Simulation summary

Calculations on C₁₄H₁₀N₂OS in Pc, no. 7 with r2SCAN+rVV10 yield a quadrupole coupling size (S) of 28.0 MHz and a highest NQR line (S) of 15.6 MHz.
Calculations on Rb₃Sc₃TiS₈ in R3̄m, no. 166 with r2SCAN+rVV10 yield a quadrupole coupling size (Sc) of 3.61 MHz, a highest NQR line (Sc) of 0.699 MHz, a field gradient Vzz (Ti) of 0.143 ×10²¹ V/m², a field gradient's asymmetry (Ti) of 0.00, a quadrupole coupling size (Ti) of 0.852 MHz and a highest NQR line (Ti) of 0.183 MHz.
Calculations on LaCu2InO4 in P-3m1 with r²SCAN yield a quadrupole coupling size (Cu) of 48.4 MHz, a highest NQR line (Cu) of 24.2 MHz, a field gradient Vzz (In) of 12.4 ×10²¹ V/m², a field gradient's asymmetry (In) of 0.00, a quadrupole coupling size (In) of 232 MHz and a highest NQR line (In) of 38.6 MHz.
Calculations on K2Ni(SeO4)2·6H2O in P21/c with r2SCAN+U yield a quadrupole coupling size (Ni) of 13.8 MHz, a highest NQR line (Ni) of 6.91 MHz, a field gradient Vzz (Se) of -1.56 ×10²¹ V/m² and a field gradient's asymmetry (Se) of 0.75.
Calculations on RbKIn₂Cl₈ in I4̄, no. 82 with r2SCAN+rVV10 yield a quadrupole coupling size (K) of 0.091 MHz and a highest NQR line (K) of 0.046 MHz.
With r²SCAN, we obtain for Zr₃Ir₂PdZn₃ in P6̄2m, no. 189 a quadrupole coupling size (Pd) of 42.7 MHz, a highest NQR line (Pd) of 12.8 MHz, a field gradient Vzz (Zn) of 2.08 ×10²¹ V/m², a field gradient's asymmetry (Zn) of 0.60, a quadrupole coupling size (Zn) of 6.13 MHz and a highest NQR line (Zn) of 1.73 MHz.
With r²SCAN, we obtain for CsAs₄F₁₃ in I4̄, no. 82 a quadrupole coupling size (As) of 203 MHz and a highest NQR line (As) of 102 MHz.
Calculations on Ta₂V₂C₃ in C2/m, no. 12 with r²SCAN yield a quadrupole coupling size (V) of 7.78 MHz and a highest NQR line (V) of 1.65 MHz.
With r²SCAN, we obtain for Sc₄PdZn₂In in R3̄m, no. 166 a quadrupole coupling size (Zn) of 1.71 MHz, a highest NQR line (Zn) of 0.513 MHz, a field gradient Vzz (In) of -3.05 ×10²¹ V/m², a field gradient's asymmetry (In) of 0.00, a quadrupole coupling size (In) of 56.9 MHz and a highest NQR line (In) of 9.48 MHz.
With r²SCAN, we obtain for La₂MgIr₄Sn₃ in P4̄m2, no. 115 a quadrupole coupling size (Mg) of 0.977 MHz and a highest NQR line (Mg) of 0.293 MHz.
With r²SCAN, we obtain for ScHfNi2Sn2 in P3m1 a quadrupole coupling size (Hf) of 18.5 MHz and a highest NQR line (Hf) of 3.97 MHz.
Calculations on Ca₃CuIn₃Si₂ in P6̄2m, no. 189 with r²SCAN yield a quadrupole coupling size (Cu) of 5.67 MHz, a highest NQR line (Cu) of 2.83 MHz, a field gradient Vzz (In) of -7.44 ×10²¹ V/m², a field gradient's asymmetry (In) of 0.00, a quadrupole coupling size (In) of 139 MHz and a highest NQR line (In) of 23.1 MHz.
With r²SCAN, we obtain for Ca2ScPd5Zn2 in P4/mbm a quadrupole coupling size (Sc) of 14.2 MHz, a highest NQR line (Sc) of 3.05 MHz, a field gradient Vzz (Zn) of -4.22 ×10²¹ V/m², a field gradient's asymmetry (Zn) of 0.01, a quadrupole coupling size (Zn) of 12.4 MHz and a highest NQR line (Zn) of 3.73 MHz.
Calculations on Ac(OH)S in P3m1, no. 156 with r²SCAN yield a quadrupole coupling size (S) of 1.64 MHz and a highest NQR line (S) of 0.822 MHz.
Calculations on CaAl₂S₄ in Cccm, no. 66 with r²SCAN yield a quadrupole coupling size (Al) of 4.93 MHz and a highest NQR line (Al) of 1.45 MHz.
Calculations on CaMg₄Cu₂ in Cmmm, no. 65 with r²SCAN yield a quadrupole coupling size (Cu) of 10.1 MHz and a highest NQR line (Cu) of 5.05 MHz.
Calculations on ZrRu₄Al₃ in P4/mmm, no. 123 with r²SCAN yield a quadrupole coupling size (Ru) of 8.35 MHz and a highest NQR line (Ru) of 2.37 MHz.
Calculations on BaCo₂(PO₄)₂ in P2₁/c, no. 14 with r2SCAN+U yield a quadrupole coupling size (Co) of 62.2 MHz, a highest NQR line (Co) of 13.3 MHz, a field gradient Vzz (P) of 1.84 ×10²¹ V/m² and a field gradient's asymmetry (P) of 0.90.
With r²SCAN, we obtain for Sr2NiPt3Ga4 in P-4m2 a quadrupole coupling size (Ni) of 7.43 MHz and a highest NQR line (Ni) of 3.72 MHz.
With r²SCAN, we obtain for NaLiBaGeS₄ in I4̄, no. 82 a quadrupole coupling size (Li) of 0.169 MHz, a highest NQR line (Li) of 0.085 MHz, a field gradient Vzz (Ba) of -3.99 ×10²¹ V/m², a field gradient's asymmetry (Ba) of 0.00, a quadrupole coupling size (Ba) of 22.8 MHz and a highest NQR line (Ba) of 11.4 MHz.
With r2SCAN+rVV10, we obtain for Ca2LaCBi in P4/mmm a quadrupole coupling size (Bi) of 18.1 MHz and a highest NQR line (Bi) of 3.02 MHz.
Calculations on Ca12Bi4N3Se in Im-3m with r2SCAN+rVV10 yield a quadrupole coupling size (N) of 1.16 MHz, a highest NQR line (N) of 0.871 MHz and a field gradient Vzz (Se) of 0.00 ×10²¹ V/m².
With r2SCAN+rVV10, we obtain for C₈H₁₄Br₂N₂O₂ in P2₁/c, no. 14 a quadrupole coupling size (N) of 3.10 MHz, a highest NQR line (N) of 2.66 MHz, a field gradient Vzz (Br) of 75.6 ×10²¹ V/m², a field gradient's asymmetry (Br) of 0.03, a quadrupole coupling size (Br) of 564 MHz and a highest NQR line (Br) of 282 MHz.
Calculations on La₈RuPd₂C in P2/m, no. 10 with r²SCAN yield a quadrupole coupling size (Pd) of 140 MHz, a highest NQR line (Pd) of 40.2 MHz, a field gradient Vzz (C) of 0.20 ×10²¹ V/m² and a field gradient's asymmetry (C) of 0.07.
With r2SCAN+rVV10, we obtain for C₆H₆BrClKNO₃S in P2₁/c, no. 14 a quadrupole coupling size (Cl) of 68.9 MHz and a highest NQR line (Cl) of 34.5 MHz.
Calculations on Cs2AgVS4 in Fddd with r2SCAN+rVV10 yield a quadrupole coupling size (S) of 6.49 MHz and a highest NQR line (S) of 3.68 MHz.
Calculations on RbBrCl in I4/mmm with r2SCAN+rVV10 yield a quadrupole coupling size (Br) of 658 MHz, a highest NQR line (Br) of 329 MHz, a field gradient Vzz (Cl) of 8.37 ×10²¹ V/m², a field gradient's asymmetry (Cl) of 0.00, a quadrupole coupling size (Cl) of 16.5 MHz and a highest NQR line (Cl) of 8.26 MHz.
With r²SCAN, we obtain for SrPd₄Te₂ in P4₂/mnm, no. 136 a quadrupole coupling size (Pd) of 27.6 MHz, a highest NQR line (Pd) of 8.29 MHz, a field gradient Vzz (Te) of -39.5 ×10²¹ V/m² and a field gradient's asymmetry (Te) of 0.52.
Calculations on NaV(AsO₄)(CO₃) in P2₁, no. 4 with r2SCAN+U yield a quadrupole coupling size (V) of 8.73 MHz, a highest NQR line (V) of 1.86 MHz, a field gradient Vzz (C) of 2.64 ×10²¹ V/m², a field gradient's asymmetry (C) of 0.72, a field gradient Vzz (As) of 6.70 ×10²¹ V/m² and a field gradient's asymmetry (As) of 0.06.
Calculations on LiAcPd₂Ge₂ in P3̄m1, no. 164 with r²SCAN yield a quadrupole coupling size (Ge) of 19.2 MHz and a highest NQR line (Ge) of 3.20 MHz.
With r²SCAN, we obtain for SrCl₂F₈ in I422, no. 97 a quadrupole coupling size (Cl) of 155 MHz, a highest NQR line (Cl) of 77.3 MHz, a field gradient Vzz (F) of 23.4 ×10²¹ V/m² and a field gradient's asymmetry (F) of 0.06.
Calculations on TlZnInCl₆ in P312, no. 149 with r2SCAN+rVV10 yield a quadrupole coupling size (Cl) of 20.8 MHz and a highest NQR line (Cl) of 11.1 MHz.